A C atom (in C2H5Zn; bonded to 3 H and C) of the adsorbed product of the step ZnEt2 → ZnEt* + Et* on bare Pd(111) (coverage 0.95 per nm²) was studied in r²SCAN ΔSCF on r²SCAN+rVV10 geometries (remark: not checked against measurements; the product may have lower forms), where its ΔBE (C 1s, adsorbate-free surface WF added) vs. C bonded to 3 H and C in DEZn gas equals -1.20 eV, its initial-state part of the C 1s shift (relative to C bonded to 3 H and C in gaseous ZnEt2, after adding the adsorbate-free surface's work function) equals 0.71 eV and its final-state (screening) part of the C 1s shift (relative to C bonded to 3 H and C in gaseous ZnEt2, after adding the adsorbate-free surface's work function) equals -1.91 eV. Within transition-state theory on r²SCAN+rVV10, the etch step (*O)3Si(OH) + HF(g) + NH3(g) → (*O)2SiF(OH) + *OH + NH3(g) (HF breaking the Si-O back bond, with NH3 as the proton's relay) on α-quartz SiO2(10-10) with 7.6 vicinal silanols per nm² (1.31 nm² cell) (remark: this method missed its lab check on barriers; a higher saddle may lie on the way; a proton is already shared or passed in the adsorbed state; the products lie above the transition state) is found to have a decadic logarithm of the barrier-crossing rate constant in s⁻¹ from the adsorbed state at 25 °C of -15.8, a decadic logarithm of the barrier-crossing rate constant in s⁻¹ from the adsorbed state at 250 °C of -3.4 and a decadic logarithm of the barrier-crossing rate constant in s⁻¹ from the adsorbed state at 600 °C of 3.3. Ge on Zr's site next to a vacancy of O in monoclinic ZrO2 (space group P21/c) (charge +1, spin 1/2, on the O site with 3 Zr at a mean 2.09 Å, about C1 symmetry, nucleus: Zr with 7 O at 2.06 to 2.28 Å, 3.72 Å from the atom with the most spin) was studied in DD-PBE0 on HSE06 geometries (remark: this charge is never the stable one), where its ⁹¹Zr quadrupole coupling constant CQ equals -20.8 MHz and its site spin magnetisation (Voronoi-cell integration) equals 0.005 electrons. One impact of a neutral 25 eV Ar atom on fluorinated monoclinic HfO2(-111), with 18.3 F per nm², after adding 3.1 HF per nm² (incident along the surface normal, aim point 0.1 Å from the topmost Hf, trajectory 0.82 Å from F (1.7 Å above the top) and 0.10 Å from a top Hf, T = 0 K) was studied in r²SCAN molecular dynamics (remark: one trajectory, not a mean), where its maximum depth d_max of Ar below the topmost host atom (negative above it) equals -1.60 Å, its minimum projectile–F separation during the impact equals 1.64 Å and its minimum projectile–Hf separation during the impact equals 1.98 Å. An O atom (bonded to 2 In, 1 Ga and 1 Zn; to 3 In and 1 Ga without the defect; 2.61 Å from the defect) at an O vacancy with one H 6.8 Å away (charge +1; as H on metal; the missing O was bonded to 2 In, 1 Ga and 1 Zn; the metals nearest to the vacant site are Zn at 1.9 Å, In at 1.9 Å, Ga at 2.3 Å, In at 2.5 Å and In at 3.4 Å) in amorphous 3:2:1 indium-gallium-zinc oxide was studied in r²SCAN (remark: not checked against measurements; a learned potential made the glass; includes a lasting rearrangement of the glass; without the cell's charged background, about 0.2 eV higher per unit of positive charge; with the core hole its sign may differ), where its initial-state contribution to the O 1s binding energy shift from the average over O atoms in the defect-free film equals -0.27 eV and its initial-state chemical shift of the O 1s XPS binding energy from the same atom's defect-free value equals -0.20 eV. An ordered monolayer of the phosphonic acid C6H2F5O3P (R-PO(OH)2 → RPO3H* + ½ H2, R = pentafluorophenyl) on adsorbate-free W(110) surface was studied in r²SCAN+rVV10 on rev-vdW-DF2 geometries (remark: this kind of calculation missed its lab check), where its energetically most favorable coverage on a per-molecule basis (out of 2.83, 3.54 and 4.04) equals 4.04 molecules/nm². Within transition-state theory on rev-vdW-DF2//r²SCAN+rVV10, the reaction I* + H* → HI(g) (recombinative desorption) at the two atoms of one dimer (Si-I and Si-H) on otherwise chlorine-terminated Si(001)-2×1 surface (A_cell = 2.36 nm²) (remark: r2SCAN+rVV10 missed its lab check on barriers; the products lie above the transition state; the saddle may be that of another motion) is found to have a log₁₀(k/s⁻¹) for barrier crossing at 400 °C of -2.4, a log₁₀(k/s⁻¹) for barrier crossing at 600 °C of 1.4, a log₁₀(k/s⁻¹) for barrier crossing at 800 °C of 3.7 and a log₁₀(k/s⁻¹) for barrier crossing at 1000 °C of 5.3. Within r²SCAN, Os (space group P6_3/mmc) (under uniaxial tension along [10-10], all other stress components relaxed) is found to have an interatomic distance for the most elongated Os–Os neighbor pair under 0% tensile strain of 2.738 Å, an interatomic distance for the most elongated Os–Os neighbor pair under 1% tensile strain of 2.757 Å, an interatomic distance for the most elongated Os–Os neighbor pair under 2.5% tensile strain of 2.786 Å, an interatomic distance for the most elongated Os–Os neighbor pair under 5% tensile strain of 2.835 Å, an interatomic distance for the most elongated Os–Os neighbor pair under 7.5% tensile strain of 2.885 Å and an interatomic distance for the most elongated Os–Os neighbor pair under 10% tensile strain of 2.937 Å. Sodium incorporated on the calcium sublattice adjacent to sodium incorporated on the calcium sublattice in CaF2 (space group Fm-3m) (ground-state structure at each charge state q) was studied in HSE06 (remark: the spin is unsure; the supercell may bias an open shell's anisotropy; not checked against measurements), where its biaxial strain coefficient of the defect formation energy ((001) plane, tensile positive), lowest value over all orientations, charge state +1, Fermi energy at the valence-band edge equals -184 meV/%, its maximum dE_f/dε over defect orientations for biaxial tensile strain in the (001) plane, q = +1, EF at the VBM equals -3 meV/%, its strain derivative of the defect formation energy for uniaxial stress along [110] (tensile strain positive), charge state +1, EF at the VBM, minimum over defect orientations equals -62 meV/% and its max ∂E_form/∂ε for [110] uniaxial stress, tension positive, maximum taken over orientations, charge state q = +1, εF = VBM equals 4 meV/%. The band of the bend of OH bonded to Ga (one mode per cell) at the reacting site after the step O-SiH3* + H2O → O-SiH2(OH)* + H2 (earlier: SiH3(NiPr2) binds at O-H and loses NiPr2 as HNiPr2) on amorphous InGaZnO4 with 6.9 OH/nm² (1.2 nm² per periodic cell) was studied in PBEsol (remark: not checked against measurements; one small patch, and a learned potential made the glass; the product may have lower forms; rough, from few k-points), where its infrared intensity per cell, sum of the two in-plane polarizations equals 120 km/mol. An O atom (of a hydroxyl; neighbours Zn at 2.00 Å (which has 4 O), Zn at 2.05 Å (4 O), Zn at 2.34 Å (5 O); H at 0.981 Å; 0.98 Å from the defect) at interstitial H (charge +1; as a hydroxyl; nearest metals Zn at 2.3 Å, Zn at 2.4 Å, Ga at 2.6 Å, Zn at 2.7 Å and Zn at 3.1 Å) in a-GaZnO (Ga:Zn = 1:2) (smeared by 1 eV, energy axis anchored to the peak position measured for ZnO) was studied in r²SCAN with half a core hole (remark: such values missed their lab check; a learned potential made the glass; includes a lasting rearrangement of the glass), where its O K-edge XANES onset energy at σ = 0.25 Mb equals 533.62 eV, its center of mass of the O K-edge XAS spectrum between 528 and 548 eV equals 540.06 eV, its O K-edge XANES peak energy (peak 1 of 2) equals 539.9 eV and its hν at the 2nd of 2 O K-edge absorption maxima equals 546.9 eV. A carbon monovacancy in 3C-SiC (N↑ − N↓ equivalent to 0 μB at q = +2 and 1 μB at q = +1) was studied in DD-r²SCAN (remark: from an extrapolated curve; such barriers missed their lab check, and real ones can be far lower), where its electron capture barrier Eb (classical, CCD, initial charge state q = +2) equals 0.03 eV. Within r²SCAN ΔSCF on r²SCAN+rVV10 geometries, a C atom (bonded to 3 H and Al, and to Al of the surface; one of 2 alike) of intact adsorbed AlMe3 on AlN(0001), with three F for every four top Al atoms (coverage 1.00 per nm²) (remark: its lab check passed, but had no case like this; the slab has an unscreened polarization field; the slab's own field lowers the top's lines by roughly 0.55 eV against the substrate's; a bond of the surface opens) is found to have a C 1s BE (vs. E_vac of the adsorbate-free surface, one-point calibration to experiment) of 290.08 eV. A Ga atom (neighbours O at 1.81, 1.83, 1.90 and 1.99 Å; nearest metal Zn at 2.73 Å; 4.68 Å from the defect) at an O vacancy (charge +1; the missing O was bonded to 2 Ga and 1 Zn; nearest metals Ga at 1.8 Å, Zn at 1.9 Å, Ga at 2.2 Å, Ga at 2.7 Å and Zn at 3.3 Å) in a-GaZnO (Ga:Zn = 2:1) was studied in LAK on r²SCAN geometries (remark: a learned potential made the glass; this form is never the stable one in HSE06), where its spin-up minus spin-down s-electron count in the atomic PAW sphere equals 0.003 electrons, its α minus β p-electron population in the atom's PAW sphere equals 0.003 electrons and its nd↑ − nd↓ in the atom's PAW sphere equals 0.001 electrons. the elementary step SiH3CH3(ads) → SiH2CH3(ads) + H(ads) on NiSi(111) terminated by both Ni and Si, at a 1-dimethylamino-2-propoxide precoverage of 1.9 nm⁻² (1.54 nm² cell, dmap: 1-dimethylamino-2-propoxide) was studied in harmonic transition-state theory on rev-vdW-DF2 (remark: this method missed its lab check on clean surfaces' barriers; the layer rearranges into a lower form than its reference; the layer has a lower arrangement that the search missed; the saddle has no imaginary mode on a rigid slab; the barrier may be too low, as DFT didn't follow the whole path), where its log10 of the reverse rate constant in s⁻¹ at 300 °C, per site at unit coverages equals 1.9. the gas-phase reaction HfCl4 + SiF(OSiH3)3 → HfCl3F + SiCl(OSiH3)3 (second reactant: a molecular model of a fluoride; surface modeled: silica) was studied in ωB97X-D3(BJ), where its entropy change of the reaction at 298 K and 1 bar equals 22.2 J/(mol K). Within r²SCAN on HSE06 geometries, a vacancy of O next to a vacancy of O in θ-Al2O3 (space group C2/m) (charge -1, spin 1/2, on the O site with 3 Al at a mean 1.83 Å and the O site with 3 Al at a mean 1.79 Å, about C1 symmetry, nucleus: Al with 3 O at 1.80 to 1.91 Å, 2.97 Å from the atom with the most spin) (remark: the isotropic part lacks core polarization) is found to have an isotropic hyperfine parameter a for ²⁷Al of 165 MHz and a ²⁷Al anisotropic hyperfine constant b (A∥ = a + 2b) of 11.2 MHz. Gold incorporated on the indium sublattice in bixbyite In2O3 (In(S6) site, charge q = 0, n_def = 1e20 cm⁻³) was studied in PBEsol (partly with r²SCAN force constants) + T-matrix and Boltzmann transport (remark: the same calculation in r2SCAN missed its lab check), where its avg. phonon-defect scattering rate (ΔIFC only, f = 0.5 THz) equals 0.032 ns⁻¹, its avg. phonon-defect scattering rate (ΔIFC only, f = 1 THz) equals 0.42 ns⁻¹, its avg. phonon-defect scattering rate (ΔIFC only, f = 1.5 THz) equals 1.8 ns⁻¹, its avg. phonon-defect scattering rate (ΔIFC only, f = 2 THz) equals 5.8 ns⁻¹, its avg. phonon-defect scattering rate (ΔIFC only, f = 3 THz) equals 30 ns⁻¹ and its avg. phonon-defect scattering rate (ΔIFC only, f = 4 THz) equals 45 ns⁻¹. P on Ge's site next to Sb on Si's site in zinc-blende SiGe (space group F-43m) (an ordered alloy, charge +1, spin 1/2, about C3v symmetry, nucleus: Ge with 3 Si at 2.38 to 2.39 Å and 1 Sb at 2.61 Å, 4.43 Å from the atom with the most spin, mean of 3 alike) was studied in PBEsol on HSE06 geometries, where its site spin magnetisation (Voronoi-cell integration) equals 0.040 electrons. Within rev-vdW-DF2//r²SCAN+rVV10, a neutral S atom on Si's site in biaxially strained H-passivated Si(001)-2×1 (ε = −3.0%) (A_cell = 2.22 nm²) (remark: r2SCAN+rVV10 missed its lab check; a carrier lies partly on the slab's underside; includes a rearrangement of the surface; other bonds change too; the dopant has lost some of that site's bonds) is found to have an E_seg(9→3, between dimer rows), negative if favourable of -0.10 eV. One Xe atom in amorphous GeSe2 (at one cell's lowest site, centred 3.24 Å from the nearest atom of the undisturbed glass, closest contact Xe to Se 3.78 Å) was studied in PBE0-D3(BJ) on r²SCAN+rVV10 geometries (remark: not checked against measurements; a learned potential made the glass), where its incorporation energy relative to the isolated gas species (negative if bound) equals -0.27 eV. Within RPBE//rev-vdW-DF2, atomic Al adsorbed on Rh(111) precovered with 11.9 Al per nm² (1.01 nm² cell) (remark: the same calculation in rev-vdW-DF2 missed its lab check on clean surfaces; the surface itself rearranges; the layer rearranges into a higher form than its reference, and a lower one may exist; the search may have missed a lower arrangement of the layer) is found to have an E_form relative to bulk Al of -0.50 eV and a change in adsorption energy relative to the clean surface (positive = weaker binding) of 0.25 eV. An O atom (bonded to 3 In at 2.08 to 2.14 Å) in amorphous 4:1:1 indium-gallium-zinc oxide (quenched structure 5, no defects) was studied in r²SCAN with semicore states (remark: such values missed their lab check; a learned potential made the glass), where its ¹⁷O quadrupole coupling constant (C_Q) equals 4.16 MHz. Within RPBE ΔSCF on r²SCAN+rVV10 geometries, an F atom (bonded to C) of intact adsorbed CF2 on Ru(0001), with a quarter layer of O in hcp hollows (2×2) (coverage 0.99 per nm²) (remark: its lab check passed, but had no case like this; at best metastable, as a reacted form is lower) is found to have a F 1s core-level binding energy relative to EF (calibrated against one experimental peak) of 685.89 eV.